r2SCAN+rVV10 run on one N atom on free-standing monolayer 1H-MoS2 with two S vacancies, one in each face and as close as they can be, at the transition state for passing through (remark: bonds of the sheet break open) finished: total spin magnetic moment = 1 Bohr magnetons
r2SCAN+rVV10 run on hydroxylated m-ZrO₂(-111) surface at a bridging OH coverage of 4.5 nm⁻², band of the O-H stretch of hydrogen-bonded OH bonded to two Zr (one mode per cell) at the reacting site before the step O-HfCl3* + H2O → O-HfCl2(OH)* + HCl (earlier: HfCl4 binds at O-H and loses Cl as HCl), 1.3 nm² supercell (remark: not checked against measurements) finished: IR intensity per cell from the dynamic dipole normal to the surface = 52 km/mol
r2SCAN on HSE06 geometries run on 4H-silicon carbide, N-Cl pair (Nᵢ–Cl_C), 4H polytype, charge -1, spin 1/2, on the hexagonal site of C, about Cs symmetry, nucleus: C with 4 Si at 1.86 to 1.90 Å, 2.91 Å from the atom with the most spin, mean of 2 alike (remark: in a test radical the isotropic part was over 25% off the all-electron value) finished: A_iso(¹³C) = 23.1 MHz, b(¹³C) (where A∥ = a + 2b) = 1.68 MHz
r2SCAN+rVV10//rev-vdW-DF2 run on CH₃C(CH)O on the Al-terminated (100) surface of NiAl (remark: the same calculation in rev-vdW-DF2 missed its lab check) finished: formation energy (gas-phase references: CH₄, H₂O, H₂) = 1.14 eV
PW6B95-D3(BJ)//ωB97X-D3(BJ) run on gas-phase reaction WH2Cp2 + TiCl₄ → WHCp2Cl + TiHCl₃ (remark: not checked against measurements; the saddle lies below the separated products) finished: ΔH‡(298 K) relative to separated reactants on the singlet surface = 73.1 kJ/mol
GGA-PBEsol run on bare Ir(111), band of the antisymmetric Si-C stretch of CH3 bonded to Si (mixed with the rock of CH3 bonded to Si; 2 modes per cell) at the reacting site before the step SiMe3* → SiMe2* + Me* (earlier: SiMe3(NMe2) dissociates at its bond to NMe2), 1.0 nm² cell (remark: such values missed their lab check in r2SCAN+rVV10) finished: intensity-weighted centroid of the harmonic frequencies = 641 cm⁻¹
RPBE//r2SCAN+rVV10 run on TiN(111) terminated by a full O layer occupying the next N lattice sites, with one O in three bearing H, reaction O-H* + SiMe3(NMe2) → O-SiMe3* + HNMe2 (first ligand exchange), surface cell area 0.93 nm² (remark: r2SCAN+rVV10 missed its lab check on barriers; a higher saddle may lie on the way; the saddle covers only a later part of the step) finished: forward activation energy, maximum minimum-to-transition-state rise = 1.92 eV
r2SCAN+rVV10 run on initially bare GaAs(110), after adsorbing 3.0 F per nm², removal of one surface atom as AsF3(g), 1.35 nm² cell (remark: not checked against measurements; a rebuilt layer, which a real surface needn't reach; an upper bound) finished: removal energy of the most easily removed site found, with surface species providing any ligands = 4.79 eV
r2SCAN ΔSCF on r2SCAN+rVV10 geometries run on hydroxylated wurtzite ZnO(0001) surface with 5.6 OH per nm² in bridge sites, O atom (in C3H10NOSn; bonded to H and Sn, and to Zn of the surface) of the adsorbed product of the step O-SnMe(NMe2)2* + H2O → O-SnMe(NMe2)(OH)* + HNMe2 (earlier: SnMe(NMe2)3 binds at O-H and loses NMe2 as HNMe2), adsorbed at a surface density of 0.92 × 10¹⁴ per cm² (remark: its lab check passed, but had no case like this; the slab has an unscreened polarization field; the product may have lower forms) finished: O 1s XPS shift due to final-state effects, measured from the substrate's own peak = 0.93 eV
GGA-PBEsol run on a-SiO₂ terminated by OH at an areal density of 4.1 nm⁻², band of the torsion of OH bonded to Si (one mode per cell) at the reacting site before the step O-H* + O-Ru(EtCp)* → (O)2Ru* + EtCpH (earlier: Ru(EtCp)(dmpd) binds at O-H and loses dmpd as Hdmpd; dmpd = 2,4-dimethylpentadienyl), 1.5 nm² supercell (remark: not checked against measurements; one small patch, and a learned potential made the glass) finished: IR intensity per cell from the dynamic dipole normal to the surface = 3.2 km/mol
r²SCAN run on bixbyite scandium(III) oxide, Zr substitutional on Sc (Zr_Sc), charge -1, on the Sc site with 6 O at 2.08 to 2.16 Å, atom: Sc with 6 O at 2.06 to 2.36 Å, 3.4 Å from the defect finished: net Bader charge on Sc in the ground state = 1.92 e, defect-induced change in the Bader charge on scandium = -0.15 e
HISS run on Ga-on-As substitution close to the Al₂O₃/In₀.₅Ga₀.₅As(001) interface, In₀.₅Ga₀.₅As cation-terminated, 4.7 Å into the In0.5Ga0.5As from interface 2, the lower cation-terminated (001) face of In0.5Ga0.5As against Al2O3, at a site bonded to 2 Ga + 2 In, Fermi level at the VBM of In0.5Ga0.5As, against α-Ga and grey As (remark: one site in one model; a hybrid's energy for a metal is a doubtful reference; not checked against measurements) finished: formation energy, charge state +1 = 2.34 eV, formation energy, charge state -1 = 2.92 eV, formation energy, charge state -2 = 3.80 eV
r2SCAN on r2SCAN+rVV10 geometries run on bare θ-TaN(0001), ending in Ta, surface Ta atom (bonded to 3 N, and to N and Si of the adsorbate; 0.1 Å above the adsorbate-free surface's top heavy atom) beside reacted SiMe2(NMe2)2 (split into C4H12NSi (on Ta) and C2H6N (on Ta)), adsorbed at a surface density of 1.12 × 10¹⁴ per cm² (remark: the surface is metastable, as it has a lower form; other products may be lower) finished: Ta Bader charge (ground state) = 1.08 e, net Bader charge of the core-ionized tantalum atom, core-hole charge included = 0.43 e
r2SCAN+rVV10//rev-vdW-DF2 run on splitting of molecularly adsorbed I2 into 2 I adatoms on Co/Si-terminated CoSi₂(110) (remark: the same calculation in rev-vdW-DF2 missed its lab check; no saddle, as the path falls straight to the products; a reactant or product has no intact minimum) finished: barrier along the proposed path, relative to the gas-phase reactant = -1.36 eV
r²SCAN run on diamond-cubic Ge [Fd-3m], I on Ge's site, charge +1 (remark: rough, as its electronic state depends on the k-points; sensitive to a small gap between the defect's levels) finished: on-site IFC of I (softest axis) = 2.6 eV/Å², middle eigenvalue of the on-site force-constant matrix of I = 2.6 eV/Å², I self-force constant along the stiffest principal axis = 3.1 eV/Å²
DD-PBE0 on HSE06 geometries run on HZO [Pc], Sr-La pair (Sr_Hf–La_Zr), polar orthorhombic phase, Hf and Zr in alternate (001) planes, charge 0, spin 1/2, about C1 symmetry, nucleus: O with 2 Zr at 2.14 to 2.20 Å, 1 Hf at 2.23 Å and 1 O at 2.26 Å, with the most spin (remark: the defect's images may have set the spin's place) finished: isotropic part of the ¹⁷O hyperfine tensor = -53.5 MHz, ¹⁷O anisotropic HFCC A_aniso (A∥ = A_iso + 2A_aniso) = -82.5 MHz, ¹⁷O NQCC = -7.45 MHz, atomic spin population (Voronoi partitioning) = 0.516 electrons